Simulation summary

non-crystalline TiO2 with 4.1 surface OH groups per square nanometer, reaction O-H* + HfCl4 → O-HfCl3* + HCl at a full inhibitor layer of pyridine (bound by pyridine + H* → C5H6N*; 1.4 per nm²), less one molecule per cell,, in-plane cell area 1.46 nm², pressure of the gas 10 Pa; transition-state theory on ωB97M-V//r2SCAN+rVV10 (remark: not checked against measurements; one patch of a glass that a learned potential made; with estimated vibrations); log10 of net reaction events per site per second at 150 °C, disregarding competing reactions: -4.4; log10 of net reaction events per site per second at 250 °C, disregarding competing reactions: -1.0; log10 of net reaction events per site per second at 350 °C, disregarding competing reactions: 1.2
aqueous cleavage of the Sb-O bond of Sb(OH)2-OSb(OH)2 (a cluster model of the native oxide of a III-V compound of Sb) by F⁻, 3 added explicit waters, c(etchant) = 1 mol/L, along the associative path; PBE0-D3(BJ)/SMD//B3LYP-D4 (remark: this method missed its lab check); Gibbs energy of activation at 25 °C taken as the largest increase from the reactants or any preceding minimum: 55.6 kJ/mol; base-10 logarithm of the per-bond Eyring rate in s⁻¹ at 25 °C and an etchant concentration of 1 mol L⁻¹: 3.1
gaseous Ir(thd)(CO)2, name: dicarbonyl(2,2,6,6-tetramethyl-3,5-heptanedionato)iridium; PBE0-D3(BJ)//ωB97X-D3(BJ) (remark: not checked against measurements); first vertical ionization energy: 8.07 eV; adiabatic ionization potential: 7.91 eV; EA_vert: 0.40 eV; adiabatic electron affinity EA_ad: 0.75 eV; vertical electron detachment energy of the anion: 1.03 eV
near-interface Si dangling-bond defect backed by one Si and two O in SiO2 on Si(111), 1.4 Å into the amorphous SiO2 from interface 1, total charge 0, reaction: Si• + NH3 → Si-NH2 + H; hybrid DFT (HSE06) (remark: one path at one site in one model; the released atom ends up bonded, not free; an end point may not be fully relaxed; more than one step, with one saddle converged; the path dips below its end; not checked against measurements); reverse reaction barrier: 0.96 eV
α-tellurium(IV) oxide (space group #92), Sn substitutional on Te; DD-RSH-CAM (remark: the host's gap may be too wide); ε(0/2−) − Ev: 2.71 eV; Ec − ε(0/2−): 2.22 eV
gaseous Ni(EtCp)H, name: (ethylcyclopentadienyl)hydridonickel; binary-encounter-Bethe (BEB) theory on Hartree-Fock orbitals with an ωB97M-V threshold (remark: not checked against measurements; its ionization threshold is unsure; Hartree-Fock's electronic state may differ from DFT's); σ_ion (total, electron impact, 10 eV): 0.448 Å²; σ_ion (total, electron impact, 12 eV): 1.33 Å²; σ_ion (total, electron impact, 15 eV): 2.96 Å²; σ_ion (total, electron impact, 20 eV): 6.65 Å²; σ_ion (total, electron impact, 30 eV): 12.2 Å²; σ_ion (total, electron impact, 50 eV): 17.1 Å²
gas-phase dissociative ionization e⁻ + TiCp2Me2 → TiCpMe2 + Cp⁺ + 2 e⁻; ωB97M-V//ωB97X-D3(BJ) (remark: not checked against measurements); thermochemical threshold Eth(0 K): 11.38 eV
AlN (aluminium nitride), interstitial H atom, q = +1; hybrid DFT (HSE06) (remark: rough, as an atom is too loosely held to be harmonic); H–N stretching force constant for the nearest N atom: 41.9 eV/Å²; H–Al stretching force constant for the nearest Al atom: 2.1 eV/Å²; radial force constant kr between H and each of the 2nd to 4th closest neighbouring Al atoms: 1.4 eV/Å²
ring-closed CH2CH2CH2CH2CH adsorbed on the aluminum-terminated (110) face of Al3Ta; rev-vdW-DF2 (remark: this method missed its lab check); ΔE_form (ref. CH4(g) and H2(g)): 3.55 eV
gas-phase reaction SnCl3(NC4H8) → SnCl3 + NC4H8, NC4H8: pyrrolidino; a collision-limit estimate on ωB97M(2)//PBE0-D3(BJ) (remark: not checked against measurements); maximum possible log10 k∞ at 200 °C, k∞ in s⁻¹: -8.5; maximum possible log10 k∞ at 300 °C, k∞ in s⁻¹: -3.5; maximum possible log10 k∞ at 400 °C, k∞ in s⁻¹: 0.0
bare W(110) versus methylated amorphous SiO2 (a model of SiOCH), with 2.8 Si-CH3 and 1.4 OH per nm², initial uptake of bis(ethylcyclopentadienyl)ruthenium after the inhibitor acetylacetone (enol) (100 Pa; a layer with a one-molecule gap in each cell wherever it stays), precursor at 10 Pa; transition-state theory on r2SCAN+rVV10 (no better than guessing on published processes) (remark: this method missed its lab check on sticking probabilities; first steps on ideal surfaces, not a film's selectivity; one patch of a glass that a learned potential made; the slab may have a lower form; this approach missed its lab check on selectivity; uptake on SiOCH may be too high; uptake on W(110) may be too high); log10 of the W(110)/SiOCH uptake rate ratio at 250 °C: 18.6; log10 of the W(110)/SiOCH uptake rate ratio at 350 °C: 15.6
Ge in place of one Al atom 4.9 Å below the Al/Sc-terminated Al3Sc(111) surface; RPBE on rescaled rev-vdW-DF2 geometries (remark: the same calculation in rev-vdW-DF2 missed its lab check on pure metals); substitution energy of Ge for Al relative to bulk Ge and bulk Al: 0.07 eV
gaseous SiH2ClBr⁺, doublet, cation of: bromochlorosilane; ωB97X-D3(BJ); silicon–hydrogen distance (centre to ligand): 1.463 Å; distance between the silicon and chlorine atoms: 2.054 Å; distance between the silicon and bromine atoms: 2.283 Å; θ(Br–Si–Cl): 81 °; θ(Br–Si–H): 110 °; θ(Cl–Si–H): 114 °
reaction Ti(CH3CH(CH2)CH3)CpCl2* → Ti(CH3C(CH2)CH3)CpCl2* + H* on Al-terminated γ-TiAl(110); harmonic transition-state theory on optB88-vdW//rev-vdW-DF2 (remark: the same calculation in rev-vdW-DF2 missed its lab check on barriers; the barrier may be too low, as DFT didn't follow the whole path; the barrier may be far too high, as the path may not begin at the reactant's lowest pose); base-10 logarithm of the forward reaction rate constant in s⁻¹ at 200 °C: 4.2; base-10 logarithm of the forward reaction rate constant in s⁻¹ at 300 °C: 5.7; base-10 logarithm of the forward reaction rate constant in s⁻¹ at 400 °C: 6.8; log10 of the reverse reaction rate per site in s⁻¹ at unit coverages and 300 °C: 6.9
bare NiAl(110), N atom (bonded to 2 C and Si) of intact adsorbed SiH2(NMe2)2, coverage 1.08 per nm²; r2SCAN ΔSCF on r2SCAN+rVV10 geometries (remark: its lab check passed, but had no case like this; the hole is probably overscreened in this small cell); N 1s binding energy (referenced to the Fermi level, calibrated to one measured line): 398.86 eV
ferroelectric t-KNbO3(001) (P4mm) between (001)-oriented silver plates with no voltage across them, 17 cation planes thick, ending in KO, fcc Ag strained to fit the film, abrupt single-domain model, planes counted from the interface that the polarization points away from; r2SCAN+rVV10 (remark: not checked against measurements); electronic density of states D(EF) in cation layer 13: 3.1e-06 per eV per cation; electronic density of states D(EF) in cation layer 14: 0.00074 per eV per cation; electronic density of states D(EF) in cation layer 15: 9e-05 per eV per cation; electronic density of states D(EF) in cation layer 16: 0.0081 per eV per cation; electronic density of states D(EF) in cation layer 17: 0.0087 per eV per cation